When an O atom (bonded to 2 In and 2 Zn; 3.25 Å from the defect) at interstitial H (charge -1; as H on metal; nearest metals Zn at 1.6 Å, Zn at 1.7 Å, In at 3.0 Å, Zn at 3.0 Å and In at 3.1 Å) in amorphous In-Zn mixed oxide with a molar In-to-Zn ratio of 1:3 is calculated with r2SCAN (remark: such values missed their lab check; a learned potential made the glass; the structure isn't a minimum in HSE06; usually not the lowest form at this charge), the C_Q(¹⁷O) is 3.92 MHz and the EFG asymmetry parameter η is 0.21.

We ran HSE06 on interstitial H in amorphous In-Ti oxide (In:Ti = 5:1) (155-atom sample no. 1, Fermi level at the conduction band minimum, against ½H2) (remark: a learned potential made the glass; not checked against measurements; includes a lasting rearrangement of the glass) and found that its formation energy of the charge -1 defect at its most stable site as an OH group with two electrons trapped alongside is -0.44 eV.

We ran LC-ωPBE-D3(BJ)/SMD//B3LYP-D4 on the reaction of the HF2⁻ anion with WO2(OH)–OWO2OH (model compound for WO3) that cleaves the W–O linkage in water (3 additional explicit H₂O, etchant at 1 mol L⁻¹, path starting with binding of the new group at the metal center) (remark: this method missed its lab check; includes the metal's uptake of water; the metal may hold too few waters; forms with a further bridge, which can be much lower, were left out) and found that its ΔGPC relative to isolated reactants (T = 25 °C) is -80.2 kJ mol⁻¹.

We ran r2SCAN+rVV10 on the phosphorus(001) surface (Cmce) (black-phosphorus-type structure, axes a < c < b, 17.9 Å slab, relaxed in the 1×1 cell, cut between atomic planes 0.76 Å apart, for the P atom 2.09 Å below the outermost atom) and found that its vertical shift from the bulk lattice site (positive towards the vacuum) is -0.17 Å, its in-plane shift Δr∥ from the bulk lattice site is 0.41 Å, its Bader charge is 0.06 e and its nearest-neighbor P-P distance is 2.214 Å.

We ran harmonic transition-state theory on r2SCAN+rVV10//rev-vdW-DF2 on *CH3CH2I → *C2H5 + *I on CH2CHCH2*-precovered Ru(0001), 2.9 CH2CHCH2* nm⁻² (slab cell with a surface area of 1.02 nm²) (remark: the same calculation in rev-vdW-DF2 missed its lab check on clean surfaces' barriers; the program warned about an electronic state; any barrier to entering the layer is left out) and found that its log10(sr) at 300 °C, with sr the reactive sticking coefficient without blocking by the layer is 0.0.

We ran r2SCAN on an extra gold atom in fluorosilicate glass (SiOF) with F content of 7% (charge state +1, averaged over the lowest-energy site in each cell) (remark: the glass is a bond-switching model) and found that its atoms-in-molecules (AIM) charge on Au is 0.57 e and its spin moment of the whole cell (N↑ − N↓) is 0.0 Bohr magnetons.

When the intermediate in the aqueous cleavage of the Si-N bond of Si(NHSiH3)2(NH2)-NH2 (a cluster model of silicon nitride) by HF with H3PO4 (3 further explicit waters, etchant at 1 mol/L, its parts already together, associative path; at this point: adduct) is calculated with B3LYP-D4/C-PCM, the length of the Si–N bond to the leaving group is 1.866 Å, the Si-F bond length (entering group) is 1.714 Å and the angle between the newly formed bond and the leaving-group bond is 87 degrees.

We ran PBEsol ΔSCF on r2SCAN+rVV10 geometries on a Si atom (in SiH3; bonded to 3 H, and to 5 Cu of the surface) of the adsorbed product of the step SiH4 → SiH3* + H* on clean (110) surface of copper (θ = 0.93 nm⁻²) (remark: its lab check passed, but had no case like this; the product may have lower forms) and found that its Si 2p3/2 binding energy (referenced to the Fermi level, calibrated to one measured line) is 100.09 eV.

When the band of the Si-O stretch of OH bonded to Hf and Si (one mode per cell) at the reacting site after the step O-HfCl3* + H2Se → O-HfCl2(SeH)* + HCl (earlier: HfCl4 binds at O-H and loses Cl as HCl) on α-cristobalite SiO2(101) with 4.9 single silanols per nm² (1.6 nm² cell) is calculated with PBEsol (remark: such values missed their lab check in r2SCAN+rVV10; the product may have lower forms), the harmonic vibrational frequency is 801 cm^-1.

We ran r2SCAN+rVV10 on r2SCAN geometries on an Pt atom dissolved interstitially in amorphous Si3N4 (charge state +1, EF at midgap, averaged over the lowest-energy site of each cell) (remark: not checked against measurements; a learned potential made the glass; the guest binds to a flaw of the glass in some cells) and found that its solution energy with bulk platinum as the reference state is 2.48 eV and its solution energy relative to an isolated Pt atom is -3.63 eV.

When the band of the Si-H stretch of SiH bonded to Ge and two Si (one mode per cell) at the reacting site after the step SiHCl3(g) → SiCl3* + H* (at the two atoms of one dimer (bare Si and bare Ge)) on clean Si(001)-2×1 (2.4 nm² cell) is calculated with r2SCAN+rVV10 (remark: the product may have lower forms), the avg. bond length (stretching bonds) is 1.491 Å and the longitudinal Cartesian force constant between the bonded atoms is 16.3 eV/Å².

We ran r2SCAN+rVV10 on a shorted capacitor of polar (Pca21) Hf0.5Zr0.5O2 (001) between Si-ended CoSi2(001) electrodes (8 cation planes thick, ordered alloy, fluorite-type CoSi2 strained to fit the film, abrupt single-domain model, polarization counted from cubic fluorite, with 1/2 O added and 1/2 H added for each outermost cation at its top interface, polarized away from the top interface, at the interface that the polarization points away from) (remark: not checked against measurements; the electrode is strained by up to 5.1%; an electrode reconstructed) and found that its d(outermost film cations–first electrode plane) is 2.95 Å, its vertical buckling in the electrode's terminating layer at the interface is 0.13 Å, its QTAIM charge per unit area on the closer half of the electrode is 10.47 e/nm², its ⟨q_Bader⟩ of the film's outermost H atoms is -0.66 e, its ⟨q_Bader⟩ of the film's outermost O atoms is -1.48 e and its maximum height of the film's H atoms above its outermost cation plane is 1.51 Å.